DFT results

* AgGaTe2 (I-42d): MACE-MPA-0 (machine-learned potential) shear modulus (VRH average) 14.39 GPa, polycrystalline Young's modulus (Hill) 38.22 GPa, elastic stiffness coefficient c11 48.81 GPa, elastic stiffness coefficient c12 30.89 GPa, elastic stiffness coefficient c13 31.65 GPa, elastic stiffness coefficient c33 47.09 GPa
* Y₃Sc₂Sb₃ (P6₃/mcm, no. 193): PET-MAD-S 1.6 (machine-learned potential) shear modulus (VRH average) 40.76 GPa, polycrystalline Young's modulus (Hill) 101.5 GPa, elastic stiffness coefficient c11 134.6 GPa, elastic stiffness coefficient c12 53.66 GPa, elastic stiffness coefficient c13 24.13 GPa, elastic stiffness coefficient c33 128.7 GPa